DFT results

formula & system & functional & remark & result \\
\hline
free pair of neutral calcium and strontium atoms & lowest electronic state found, spin-unrestricted & scalar-relativistic ωB97M-V & unlike r2SCAN's & twice the total spin projection (2S_z) at 0.9 Å 2; twice the total spin projection (2S_z) at 1.2 Å 2 \\
an isolated pair of neutral Ar and Y atoms & lowest electronic state found, spin-unrestricted & scalar-relativistic r²SCAN & - & twice the total spin projection (2S_z) at 1.2 Å 3; twice the total spin projection (2S_z) at 1.3 Å 1; twice the total spin projection (2S_z) at 1.4 Å 1; twice the total spin projection (2S_z) at 1.5 Å 1; twice the total spin projection (2S_z) at 1.6 Å 1; twice the total spin projection (2S_z) at 1.8 Å 1 \\
free pair of neutral silicon and tantalum atoms & lowest electronic state found, spin-unrestricted & scalar-relativistic CCSD(T) & unlike r2SCAN's & twice the total spin projection (2S_z) at 1.5 Å 1; twice the total spin projection (2S_z) at 1.6 Å 1; twice the total spin projection (2S_z) at 2.2 Å 1 \\
free pair of neutral lithium and silicon atoms & lowest electronic state found, spin-unrestricted & scalar-relativistic r²SCAN & - & twice the total spin projection (2S_z) at 0.05 Å 1; twice the total spin projection (2S_z) at 0.07 Å 1; twice the total spin projection (2S_z) at 0.1 Å 1; twice the total spin projection (2S_z) at 0.125 Å 1; twice the total spin projection (2S_z) at 0.15 Å 1; twice the total spin projection (2S_z) at 0.2 Å 1 \\
isolated system of two neutral argon atoms & lowest electronic state found, spin-unrestricted & scalar-relativistic CCSD(T) & less sure, as one determinant describes the pair poorly; unlike r2SCAN's & twice the total spin projection (2S_z) at 0.3 Å 0.00; twice the total spin projection (2S_z) at 1 Å 0.00 \\
free pair of neutral magnesium and gallium atoms & lowest electronic state found, spin-unrestricted & scalar-relativistic r²SCAN & - & twice the total spin projection (2S_z) at 2 Å 1; twice the total spin projection (2S_z) at 2.2 Å 1; twice the total spin projection (2S_z) at 2.4 Å 1; twice the total spin projection (2S_z) at 2.6 Å 1 \\
free pair of neutral manganese and osmium atoms & lowest electronic state found, spin-unrestricted & scalar-relativistic MP2 & unlike r2SCAN's & twice the total spin projection (2S_z) at 1.4 Å 1 \\
an isolated pair of neutral Rb atoms & lowest electronic state found, spin-unrestricted & scalar-relativistic MP2 & unlike r2SCAN's & twice the total spin projection (2S_z) at 0.3 Å 0.00; twice the total spin projection (2S_z) at 1 Å 0.00; twice the total spin projection (2S_z) at 1.2 Å 2; twice the total spin projection (2S_z) at 1.3 Å 0.00 \\
free pair of neutral chromium and silver atoms & lowest electronic state found, spin-unrestricted & scalar-relativistic r²SCAN & - & twice the total spin projection (2S_z) at 2.2 Å 5; twice the total spin projection (2S_z) at 2.4 Å 5 \\
an isolated pair of neutral Mg and Ar atoms & lowest electronic state found, spin-unrestricted & scalar-relativistic PBE0 & unlike r2SCAN's & twice the total spin projection (2S_z) at 0.4 Å 2 \\
free pair of neutral selenium and palladium atoms & lowest electronic state found, spin-unrestricted & scalar-relativistic r²SCAN & - & twice the total spin projection (2S_z) at 0.9 Å 0.00; twice the total spin projection (2S_z) at 1 Å 2; twice the total spin projection (2S_z) at 1.1 Å 2; twice the total spin projection (2S_z) at 1.2 Å 2; twice the total spin projection (2S_z) at 1.3 Å 2; twice the total spin projection (2S_z) at 1.4 Å 2 \\
an isolated pair of neutral Mg and Ta atoms & lowest electronic state found, spin-unrestricted & scalar-relativistic r²SCAN & - & twice the total spin projection (2S_z) at 0.6 Å 3; twice the total spin projection (2S_z) at 0.7 Å 1; twice the total spin projection (2S_z) at 0.8 Å 1; twice the total spin projection (2S_z) at 0.9 Å 1; twice the total spin projection (2S_z) at 1 Å 3; twice the total spin projection (2S_z) at 1.1 Å 5 \\
an isolated pair of neutral C and Os atoms & lowest electronic state found, spin-unrestricted & scalar-relativistic r²SCAN & - & twice the total spin projection (2S_z) at 0.2 Å 0.00; twice the total spin projection (2S_z) at 0.25 Å 0.00; twice the total spin projection (2S_z) at 0.3 Å 0.00; twice the total spin projection (2S_z) at 0.35 Å 0.00; twice the total spin projection (2S_z) at 0.4 Å 0.00; twice the total spin projection (2S_z) at 0.45 Å 0.00 \\
free pair of neutral argon and thallium atoms & lowest electronic state found, spin-unrestricted & scalar-relativistic r²SCAN & - & twice the total spin projection (2S_z) at 1.3 Å 1; twice the total spin projection (2S_z) at 1.4 Å 1; twice the total spin projection (2S_z) at 1.5 Å 1; twice the total spin projection (2S_z) at 1.6 Å 1; twice the total spin projection (2S_z) at 1.8 Å 1; twice the total spin projection (2S_z) at 2 Å 1 \\
free pair of neutral strontium and barium atoms & lowest electronic state found, spin-unrestricted & scalar-relativistic Hartree-Fock & unlike r2SCAN's & twice the total spin projection (2S_z) at 3.5 Å 0.00 \\
an isolated pair of neutral Cl and Ta atoms & lowest electronic state found, spin-unrestricted & scalar-relativistic PBE0 & unlike r2SCAN's & twice the total spin projection (2S_z) at 1.8 Å 2; twice the total spin projection (2S_z) at 2 Å 2 \\
free pair of neutral argon and strontium atoms & lowest electronic state found, spin-unrestricted & scalar-relativistic r²SCAN & - & twice the total spin projection (2S_z) at 2 Å 0.00; twice the total spin projection (2S_z) at 2.2 Å 0.00; twice the total spin projection (2S_z) at 2.4 Å 0.00; twice the total spin projection (2S_z) at 2.6 Å 0.00; twice the total spin projection (2S_z) at 2.8 Å 0.00; twice the total spin projection (2S_z) at 3 Å 0.00 \\
free pair of neutral helium and lithium atoms & lowest electronic state found, spin-unrestricted & scalar-relativistic r²SCAN & - & twice the total spin projection (2S_z) at 0.05 Å 1; twice the total spin projection (2S_z) at 0.07 Å 1; twice the total spin projection (2S_z) at 0.1 Å 1; twice the total spin projection (2S_z) at 0.125 Å 1; twice the total spin projection (2S_z) at 0.15 Å 1; twice the total spin projection (2S_z) at 0.2 Å 1 \\
free pair of neutral tellurium and iodine atoms & lowest electronic state found, spin-unrestricted & scalar-relativistic MP2 & unlike r2SCAN's & twice the total spin projection (2S_z) at 0.9 Å 3 \\
free pair of neutral carbon and tungsten atoms & lowest electronic state found, spin-unrestricted & scalar-relativistic CCSD(T) & unlike r2SCAN's & twice the total spin projection (2S_z) at 0.6 Å 0.00 \\
free pair of neutral tungsten and osmium atoms & lowest electronic state found, spin-unrestricted & scalar-relativistic r²SCAN & spin-contaminated, so the true ground state's may differ & twice the total spin projection (2S_z) at 0.9 Å 2; twice the total spin projection (2S_z) at 1 Å 2; twice the total spin projection (2S_z) at 1.1 Å 2; twice the total spin projection (2S_z) at 2 Å 2 \\
an isolated pair of neutral Ru and Ba atoms & lowest electronic state found, spin-unrestricted & scalar-relativistic CCSD(T) & unlike r2SCAN's & twice the total spin projection (2S_z) at 0.7 Å 2; twice the total spin projection (2S_z) at 2.2 Å 0.00 \\
free pair of neutral iron and germanium atoms & lowest electronic state found, spin-unrestricted & scalar-relativistic MP2 & less sure, as one determinant describes the pair poorly; unlike r2SCAN's & twice the total spin projection (2S_z) at 1.5 Å 6; twice the total spin projection (2S_z) at 1.6 Å 6 \\
free pair of neutral sodium and osmium atoms & lowest electronic state found, spin-unrestricted & scalar-relativistic r²SCAN & - & twice the total spin projection (2S_z) at 0.25 Å 1; twice the total spin projection (2S_z) at 0.3 Å 1; twice the total spin projection (2S_z) at 0.35 Å 1; twice the total spin projection (2S_z) at 0.4 Å 1; twice the total spin projection (2S_z) at 0.45 Å 1; twice the total spin projection (2S_z) at 0.5 Å 1 \\
free pair of neutral beryllium and molybdenum atoms & lowest electronic state found, spin-unrestricted & scalar-relativistic ωB97M-V & unlike r2SCAN's & twice the total spin projection (2S_z) at 1.6 Å 2 \\
an isolated pair of neutral Zn and Sn atoms & lowest electronic state found, spin-unrestricted & scalar-relativistic r²SCAN & - & twice the total spin projection (2S_z) at 0.3 Å 2; twice the total spin projection (2S_z) at 0.4 Å 0.00; twice the total spin projection (2S_z) at 0.45 Å 0.00; twice the total spin projection (2S_z) at 0.5 Å 0.00; twice the total spin projection (2S_z) at 0.6 Å 0.00; twice the total spin projection (2S_z) at 0.7 Å 0.00 \\
free pair of neutral calcium and chromium atoms & lowest electronic state found, spin-unrestricted & scalar-relativistic LDA & unlike r2SCAN's & twice the total spin projection (2S_z) at 1.6 Å 2; twice the total spin projection (2S_z) at 2.2 Å 4 \\
free pair of neutral antimony and xenon atoms & lowest electronic state found, spin-unrestricted & scalar-relativistic LDA & unlike r2SCAN's & twice the total spin projection (2S_z) at 0.35 Å 1; twice the total spin projection (2S_z) at 2.8 Å 1 \\
free pair of neutral palladium and hafnium atoms & lowest electronic state found, spin-unrestricted & scalar-relativistic ωB97M-V & unlike r2SCAN's & twice the total spin projection (2S_z) at 0.6 Å 2 \\
free pair of neutral silver and tin atoms & lowest electronic state found, spin-unrestricted & scalar-relativistic r²SCAN & - & twice the total spin projection (2S_z) at 0.9 Å 1; twice the total spin projection (2S_z) at 1 Å 1; twice the total spin projection (2S_z) at 1.1 Å 1; twice the total spin projection (2S_z) at 1.2 Å 3; twice the total spin projection (2S_z) at 1.3 Å 3; twice the total spin projection (2S_z) at 1.4 Å 3 \\
an isolated pair of neutral H and P atoms & lowest electronic state found, spin-unrestricted & scalar-relativistic r²SCAN & - & twice the total spin projection (2S_z) at 0.05 Å 2; twice the total spin projection (2S_z) at 0.07 Å 2; twice the total spin projection (2S_z) at 0.1 Å 2; twice the total spin projection (2S_z) at 0.125 Å 2; twice the total spin projection (2S_z) at 0.15 Å 2; twice the total spin projection (2S_z) at 0.2 Å 2 \\
free pair of neutral beryllium and cobalt atoms & lowest electronic state found, spin-unrestricted & scalar-relativistic r²SCAN & - & twice the total spin projection (2S_z) at 0.8 Å 1; twice the total spin projection (2S_z) at 0.9 Å 1; twice the total spin projection (2S_z) at 1 Å 1; twice the total spin projection (2S_z) at 1.1 Å 1; twice the total spin projection (2S_z) at 1.2 Å 1; twice the total spin projection (2S_z) at 1.3 Å 1 \\